DFT results

When triclinic Ba4FePu3O12 (P-1) is calculated with r²SCAN+U, the energy above hull is 48 meV/atom and the density is 8.00 g/cm³. When Mg3Pt3In2 (P63/mcm) is calculated with r²SCAN, the electrons per atom (filled shells, Pt 5d) is 9.3, the band centre from the Fermi level (filled shells, Pt 5d) is -3.21 eV, the electrons per atom (filled shells, In 5s) is 1.2, the band centre from the Fermi level (filled shells, In 5s) is -6.56 eV, the electrons per atom (filled shells, In 5p) is 2.5 and the band centre from the Fermi level (filled shells, In 5p) is -4.11 eV. When La2MgTcO6 (C2/m) is calculated with r²SCAN, the nearest neighbours (Tc–O) is 2.01 Å, the nearest neighbours (Mg–O) is 2.04 Å and the nearest neighbours (La–O) is 2.37 Å. When tetragonal Y2ScP2 (P4/mbm) is calculated with r²SCAN, the resistivity times mean free path along worst axis is 21.1 ×10⁻¹⁶ Ω m². We ran r²SCAN on Ca2Rh2ZnSn3 (Cm) and found that its elastic constant (C11) is 92.9 GPa, its elastic constant (C12) is 42.8 GPa, its elastic constant (C13) is 41.2 GPa, its elastic constant (C22) is 141 GPa, its elastic constant (C23) is 78.5 GPa and its elastic constant (C33) is 101 GPa. We ran r²SCAN+U on orthorhombic CsNiTiOF5 (Imma) and found that its volume is 15.3 Å³/atom. When hexagonal Cu3Al (P63/mmc) is calculated with r²SCAN, the reflectance (450 nm) is 37 %, the reflectance (550 nm) is 64 %, the reflectance (633 nm) is 84 % and the reflectance (650 nm) is 86 %. We ran r²SCAN on monoclinic V3Zn4 (P21/m) and found that its log moment slope with log volume is 2.91 and its hydrostatic bulk modulus is 114 GPa. We ran r²SCAN+rVV10 on orthorhombic FrAgMgS2 (Cmme) and found that its energy of formation is -1.18 eV/atom. When trigonal La2GeBrCl (P3m1) is calculated with r²SCAN+rVV10, the electron mass (in the ab plane) is 0.34 m_e and the electron mass (along c) is 0.82 m_e. We ran r²SCAN on tetragonal Hf2TiPtN (P4/mmm) and found that its states at the Fermi level is 0.42 per eV per atom. When tetragonal RuRh6Ga (P4/mmm) is calculated with r²SCAN, the colour CIELAB (L*) is 90, the colour CIELAB (a*) is 0.00, the colour CIELAB (b*) is 4 and the colour CIELAB (C*) is 4. When monoclinic V2RhIrGe2 (Pm) is calculated with r²SCAN, the energy of formation is -0.52 eV/atom. When tetragonal TaRh3Al2 (P4/mmm) is calculated with r²SCAN, the permittivity at 633 nm (ε1) is 1.4 and the permittivity at 633 nm (ε2) is 21. When CrSCl (Pmmn) is calculated with r²SCAN+rVV10, the mean electron mass is 0.57 m_e. We ran r²SCAN+U on rhombohedral Ba4CoRe2O12 (R-3m) and found that its bulk modulus is 108 GPa. We ran r²SCAN+rVV10 on monoclinic C6H4CdNO5P (P21/c) and found that its nearest neighbours (H–O) is 1.05 Å, its nearest neighbours (H–C) is 1.08 Å, its nearest neighbours (C–O) is 1.23 Å, its nearest neighbours (N–C) is 1.34 Å, its nearest neighbours (C–C) is 1.38 Å and its nearest neighbours (P–O) is 1.51 Å. We ran r²SCAN on Ni3Sn-type LaAl3 (P63/mmc) (remark: metallic, and in good metals electrons carry most of the heat) and found that its electronic thermal conductivity by Wiedemann Franz at 300 K is 29 W/(m K), its bulk over shear modulus is 1.56, its longitudinal sound speed is 5.45 km/s, its transverse sound speed is 3.20 km/s, its mean sound speed is 3.55 km/s, its Debye temperature is 375 K and its minimum lattice thermal conductivity is 0.83 W/(m K). When SrZn3As3 (P63/m) is calculated with r²SCAN+rVV10, the absorption of a small sphere in water (400 to 700 nm) is 4.6 μm²/μm³ and the absorption of a small sphere in water (700 to 1350 nm) is 13 μm²/μm³. When hexagonal TmMn6Ga2Sn4 (P6/mmm) is calculated with r²SCAN, the mean Bader charge (Tm) is 1.56 e, the mean Bader charge (Mn) is 0.23 e, the mean Bader charge (Ga) is -0.74 e and the mean Bader charge (Sn) is -0.37 e. When tetragonal Cs2Sc2Sb2S (I4/mmm) is calculated with r²SCAN+rVV10, the quadrupole coupling size (Sc) is 18.8 MHz, the highest NQR line (Sc) is 3.66 MHz, the field gradient Vzz (Sb) is -3.86 ×10²¹ V/m², the field gradient's asymmetry (Sb) is 0.00, the quadrupole coupling size (Sb) is 50.7 MHz and the highest NQR line (Sb) is 15.2 MHz. We ran r²SCAN on tetragonal LaZn2InAl (I-4m2) and found that its unscreened plasma energy of free electrons is 4.50 eV, its least unscreened plasma energy over polarisations is 3.34 eV, its lowest plasmon is 12.82 eV, its sunlight absorbed by an opaque piece is 41 %, its daylight through a 10 nm film is 18 % and its width of hyperbolic range is 0.00 eV. When rhombohedral Mg5Rh2 (R-3m) is calculated with r²SCAN, the absorption of a small sphere in water (400 to 700 nm) is 21 μm²/μm³ and the absorption of a small sphere in water (700 to 1350 nm) is 5.6 μm²/μm³. We ran r²SCAN on monoclinic LaYC4 (C2/m) and found that its resistivity times mean free path along worst axis is 15.5 ×10⁻¹⁶ Ω m².